Simulation summary

## LaRhGe<sub>3</sub> in I4mm, (110) biaxial strain, ε = +3%
r2SCAN results
strain perpendicular to the (110) plane: -2.239 %

## SbNbS4 in Cm
PBEsol results
remark: doubtful: it includes the strain energy of another functional's geometry
formation energy from the elements: -0.54 eV/atom

## Li<sub>4</sub>TaBiNb<sub>2</sub>O<sub>12</sub> in R3, -1.5% strain applied along the [0001] axis
optB88-vdW results
theoretical band gap: 2.08 eV

## MoAsI in Pnma, -0.5% biaxial strain in the (001) plane
optB88-vdW results
average DOS within approximately ±0.4 eV of the Fermi level: 0.591 states/eV per atom

## Sn<sub>4</sub>Ge<sub>3</sub>C in P-43m
PBEsol results
volume: 24.9 Å³ per atom

## Ge<sub>5</sub>Si in P-3m1, -3% biaxial strain parallel to (0001), zero out-of-plane strain
Tersoff (force field) results
lowest zone-center optical phonon frequency (negative if imaginary): 56.22 cm-1

## InBN2 in P3m1
r2SCAN results
directionally averaged hole effective mass (harmonic mean): 0.389 m_0

## ordered Si<sub>2.5</sub>Ge<sub>0.5</sub>P<sub>4</sub> in Pm, (010) biaxial strain, ε = +1.5%
PBE results
average DOS within approximately ±0.4 eV of the Fermi level: 0.153 states/eV per atom
strain energy: 3.822 meV atom⁻¹
average in-plane stress (tensile positive): 1.928 GPa

## WMoAl10 in P312, +2% biaxial strain in the (10-10) plane, other dimensions held
r2SCAN results
average DOS within approximately ±0.4 eV of the Fermi level: 0.190 states/eV per atom

## BiPCr<sub>2</sub>O<sub>6</sub> in R3
PBE results
remark: not the ground state
calculated density: 5.835 g/cc
average nearest-neighbour interatomic distance: 1.820 Å
a-axis length: 5.294 Å
lattice parameter c: 15.48 Å
mean P-site bond distance (CN = 6): 2.222 Å

## ordered AlP<sub>0.5</sub>As<sub>0.25</sub>Sb<sub>0.25</sub> in Pmm2, (010) biaxial strain, ε = -2%
PBEsol results
remark: doubtful: the gap is so narrow that the bands may be inverted
effective mass of electrons: 0.28 m_0

## LaIn6 in P4/nbm, -1.5% uniaxial strain along [100]
WC results
average DOS within approximately ±0.4 eV of the Fermi level: 0.267 states/eV per atom

## BaMn<sub>2</sub>O<sub>4</sub> in Cmcm
PBE+U results
a-axis length: 8.595 Å
lattice parameter b: 23.28 Å
lattice parameter c: 4.152 Å

## lanthanum orthoniobate in Cmmm
RPBE results
effective mass of electrons: 0.82 m_0

## Ag<sub>3</sub>SbO<sub>3</sub> in I-43m
SevenNet-l3i5 (machine-learned potential) results
bulk modulus B<sub>0</sub>: 57 GPa

## YSc<sub>3</sub>GaN<sub>5</sub> in Cm
LDA results
remark: doubtful: it includes the strain energy of another functional's geometry
formation energy from the elements: -2.07 eV/atom